First-principles data

[DFT-HSE06] wurtzite AlN in P63mc, lithium–titanium defect pair (LiAl–TiAl), charge +1, spin 1, about C1 symmetry, nucleus: Li with 4 N at 1.91 to 2.28 Å, part of the defect, 2.16 Å from the atom with the most spin (remark: the ground state is unsure): ⁷Li isotropic hyperfine coupling constant = -3.07 MHz, ⁷Li dipolar hyperfine coupling T (A∥ = a_iso + 2T) = -1.67 MHz, e²qQ/h for ⁷Li = 0.36 MHz, nuclear quadrupole coupling asymmetry η = 0.46, Voronoi spin population of the atom = 0.073 electrons, s-projected spin magnetization within the atom's PAW sphere = -0.001 electrons
[PBEsol on HSE06 geometries] monoclinic HfO2, magnesium–lithium defect pair (Mg_Hf–Li_i), charge 0, spin 1/2, about C1 symmetry, nucleus: Li with 5 O at 1.85 to 2.18 Å, 1 Mg at 2.35 Å and 2 Hf at 2.74 to 2.78 Å, part of the defect, 2.18 Å from the atom with the most spin (remark: this charge is never the stable one): ⁷Li isotropic hyperfine coupling constant = -2.53 MHz, ⁷Li dipolar hyperfine coupling T (A∥ = a_iso + 2T) = 1.53 MHz, e²qQ/h for ⁷Li = 0.11 MHz, Voronoi spin population of the atom = 0.001 electrons
[DFT-HSE06] hexagonal GaN, fluorine–lithium defect pair (FN–LiGa), charge +1, spin 1/2, about Cs symmetry, nucleus: Li with 3 N at 1.92 to 2.37 Å and 1 F at 2.07 Å, part of the defect, 2.37 Å from the atom with the most spin: ⁷Li isotropic hyperfine coupling constant = -6.76 MHz, ⁷Li dipolar hyperfine coupling T (A∥ = a_iso + 2T) = 2.84 MHz, e²qQ/h for ⁷Li = 0.41 MHz, nuclear quadrupole coupling asymmetry η = 0.46, Voronoi spin population of the atom = 0.026 electrons, s-projected spin magnetization within the atom's PAW sphere = -0.001 electrons
[PBEsol on HSE06 geometries] β-Ga2O3 in C2/m, Fe on Ga's site next to interstitial Li, charge +1, spin 5/2, on the Ga site with 6 O at a mean 2.00 Å, about C1 symmetry, nucleus: Li with 4 O at 1.74 to 2.23 Å and 3 Ga at 2.31 to 2.60 Å, part of the defect, 3.68 Å from the atom with the most spin: ⁷Li isotropic hyperfine coupling constant = 1.14 MHz, ⁷Li dipolar hyperfine coupling T (A∥ = a_iso + 2T) = 0.68 MHz, e²qQ/h for ⁷Li = -0.40 MHz, Voronoi spin population of the atom = 0.009 electrons